orthorhombic YWN3 (space group Cmcm, orthorhombic) was studied in r2SCAN, where its largest phonon frequency in the Brillouin zone equals 983 cm-1, its highest Γ-point LO phonon wavenumber equals 981 cm-1, its average phonon frequency equals 393 cm-1, its θD (from mean phonon frequency) equals 754 K, its largest phonon band gap equals 21 cm-1 and its ZPVE equals 73.1 meV per atom. Within r2SCAN, tetragonal CaMg6ZnO8 (space group P4/mmm, tetragonal) is found to have a largest phonon frequency in the Brillouin zone of 718 cm-1, a highest Γ-point LO phonon wavenumber of 716 cm-1, an average phonon frequency of 356 cm-1, a θD (from mean phonon frequency) of 683 K, a largest phonon band gap of 18 cm-1 and a ZPVE of 66.3 meV per atom. Within r2SCAN, monoclinic Y5Si4 (space group P21/c, monoclinic) is found to have a largest phonon frequency in the Brillouin zone of 369 cm-1, an average phonon frequency of 181 cm-1, a θD (from mean phonon frequency) of 347 K, a largest phonon band gap of 55 cm-1, a ZPVE of 33.7 meV per atom and a specific heat at constant volume at 298 K of 0.375 kJ/(kg K). PbFCl-type NdOCl was studied in r2SCAN, where its largest phonon frequency in the Brillouin zone equals 567 cm-1, its highest Γ-point LO phonon wavenumber equals 551 cm-1, its average phonon frequency equals 239 cm-1, its θD (from mean phonon frequency) equals 459 K, its largest phonon band gap equals 89 cm-1 and its ZPVE equals 44.5 meV per atom. epsilon-FeO(OH) (space group Pmn21, orthorhombic) was studied in r2SCAN+U, where its largest phonon frequency in the Brillouin zone equals 3156 cm-1, its highest Γ-point LO phonon wavenumber equals 3156 cm-1, its average phonon frequency equals 702 cm-1, its θD (from mean phonon frequency) equals 1346 K, its largest phonon band gap equals 1839 cm-1 and its ZPVE equals 130.5 meV per atom. Within r2SCAN, orthorhombic CaTi2O5 (space group Pbam, orthorhombic) is found to have a largest phonon frequency in the Brillouin zone of 848 cm-1, an average phonon frequency of 377 cm-1, a θD (from mean phonon frequency) of 723 K, a largest phonon band gap of 9 cm-1, a ZPVE of 70.1 meV per atom and a specific heat at constant volume at 298 K of 0.693 kJ/(kg K). monoclinic YBiO4 (space group P21/c, monoclinic) was studied in r2SCAN, where its largest phonon frequency in the Brillouin zone equals 678 cm-1, its highest Γ-point LO phonon wavenumber equals 678 cm-1, its average phonon frequency equals 325 cm-1, its θD (from mean phonon frequency) equals 623 K, its largest phonon band gap equals 0 cm-1 and its ZPVE equals 60.4 meV per atom. Within r2SCAN+rVV10, Cd2P2Se6 (space group R-3) is found to have a largest phonon frequency in the Brillouin zone of 464 cm-1, an average phonon frequency of 175 cm-1, a θD (from mean phonon frequency) of 336 K, a largest phonon band gap of 117 cm-1, a ZPVE of 32.5 meV per atom and a specific heat at constant volume at 298 K of 0.302 kJ/(kg K). orthorhombic KGaCl4 (space group Pnna, orthorhombic) was studied in r2SCAN+rVV10, where its largest phonon frequency in the Brillouin zone equals 397 cm-1, its highest Γ-point LO phonon wavenumber equals 397 cm-1, its average phonon frequency equals 161 cm-1, its θD (from mean phonon frequency) equals 309 K, its largest phonon band gap equals 155 cm-1 and its ZPVE equals 30.0 meV per atom. Within r2SCAN, tetragonal Zr3Pd4Bi2Sb2 (space group I-42m, tetragonal) is found to have a largest phonon frequency in the Brillouin zone of 213 cm-1, a highest Γ-point LO phonon wavenumber of 213 cm-1, an average phonon frequency of 138 cm-1, a θD (from mean phonon frequency) of 265 K, a largest phonon band gap of 0 cm-1 and a ZPVE of 25.7 meV per atom. Within r2SCAN+rVV10, C3H4KN7O (space group P21) is found to have a largest phonon frequency in the Brillouin zone of 3509 cm-1, a highest Γ-point LO phonon wavenumber of 3509 cm-1, an average phonon frequency of 940 cm-1, a θD (from mean phonon frequency) of 1803 K, a largest phonon band gap of 1146 cm-1 and a ZPVE of 174.7 meV per atom. Within r2SCAN+U, monoclinic Sr2InMoO6 (space group P21/c, monoclinic) is found to have a largest phonon frequency in the Brillouin zone of 784 cm-1, an average phonon frequency of 304 cm-1, a θD (from mean phonon frequency) of 584 K, a largest phonon band gap of 78 cm-1, a ZPVE of 56.6 meV per atom and a specific heat at constant volume at 298 K of 0.422 kJ/(kg K). monoclinic Ni(C2H8N2)(C2O4) (space group C2/m, monoclinic) was studied in r2SCAN+rVV10, where its largest phonon frequency in the Brillouin zone equals 3485 cm-1, its highest Γ-point LO phonon wavenumber equals 3485 cm-1, its average phonon frequency equals 1118 cm-1, its θD (from mean phonon frequency) equals 2145 K, its largest phonon band gap equals 1338 cm-1 and its ZPVE equals 207.9 meV per atom. hexagonal KZnP (space group P63/mmc, hexagonal) was studied in r2SCAN, where its largest phonon frequency in the Brillouin zone equals 368 cm-1, its highest Γ-point LO phonon wavenumber equals 368 cm-1, its average phonon frequency equals 172 cm-1, its θD (from mean phonon frequency) equals 329 K, its largest phonon band gap equals 107 cm-1 and its ZPVE equals 31.9 meV per atom. Within r2SCAN, orthorhombic Nd2TiO5 is found to have a largest phonon frequency in the Brillouin zone of 868 cm-1, a highest Γ-point LO phonon wavenumber of 868 cm-1, an average phonon frequency of 336 cm-1, a θD (from mean phonon frequency) of 645 K, a largest phonon band gap of 66 cm-1 and a ZPVE of 62.5 meV per atom. Within r2SCAN+U, monoclinic MnH2P2O7 (space group C2/c, monoclinic) is found to have a largest phonon frequency in the Brillouin zone of 3000 cm-1, a highest Γ-point LO phonon wavenumber of 3000 cm-1, an average phonon frequency of 689 cm-1, a θD (from mean phonon frequency) of 1321 K, a largest phonon band gap of 1450 cm-1 and a ZPVE of 128.1 meV per atom. Within r2SCAN, L12 CrPt3 is found to have a largest phonon frequency in the Brillouin zone of 231 cm-1, an average phonon frequency of 140 cm-1, a θD (from mean phonon frequency) of 269 K, a largest phonon band gap of 0 cm-1, a ZPVE of 26.1 meV per atom and a specific heat at constant volume at 298 K of 0.150 kJ/(kg K). Within r2SCAN, Zn3Al2S6 (space group R3) is found to have a largest phonon frequency in the Brillouin zone of 482 cm-1, a highest Γ-point LO phonon wavenumber of 482 cm-1, an average phonon frequency of 246 cm-1, a θD (from mean phonon frequency) of 471 K, a largest phonon band gap of 45 cm-1 and a ZPVE of 45.7 meV per atom. orthorhombic CaGaO(BO3) (space group Ccc2, orthorhombic) was studied in r2SCAN, where its largest phonon frequency in the Brillouin zone equals 1376 cm-1, its highest Γ-point LO phonon wavenumber equals 1370 cm-1, its average phonon frequency equals 475 cm-1, its θD (from mean phonon frequency) equals 912 K, its largest phonon band gap equals 254 cm-1 and its ZPVE equals 88.4 meV per atom. AgCoInF6 (space group P-31c) was studied in r2SCAN+U, where its largest phonon frequency in the Brillouin zone equals 488 cm-1, its highest Γ-point LO phonon wavenumber equals 488 cm-1, its average phonon frequency equals 239 cm-1, its θD (from mean phonon frequency) equals 458 K, its largest phonon band gap equals 36 cm-1 and its ZPVE equals 44.4 meV per atom. Within r2SCAN, Ag2Se (space group Pnma) (remark: may be too low, without LO-TO splitting) is found to have a largest phonon frequency in the Brillouin zone of 171 cm-1. monoclinic KLiSi2O5 (space group P21, monoclinic) was studied in r2SCAN, where its largest phonon frequency in the Brillouin zone equals 1170 cm-1, its highest Γ-point LO phonon wavenumber equals 1170 cm-1, its average phonon frequency equals 476 cm-1, its θD (from mean phonon frequency) equals 913 K, its largest phonon band gap equals 140 cm-1 and its ZPVE equals 88.5 meV per atom. Within r2SCAN, hexagonal Zr5CuSn3 (space group P63/mcm, hexagonal) is found to have a largest phonon frequency in the Brillouin zone of 248 cm-1, an average phonon frequency of 141 cm-1, a θD (from mean phonon frequency) of 271 K, a largest phonon band gap of 0 cm-1, a ZPVE of 26.3 meV per atom and a specific heat at constant volume at 298 K of 0.246 kJ/(kg K). Within r2SCAN, monoclinic Bi2O2(SO4) (space group C2/c, monoclinic) is found to have a largest phonon frequency in the Brillouin zone of 1179 cm-1, a highest Γ-point LO phonon wavenumber of 1178 cm-1, an average phonon frequency of 391 cm-1, a θD (from mean phonon frequency) of 751 K, a largest phonon band gap of 345 cm-1 and a ZPVE of 72.8 meV per atom.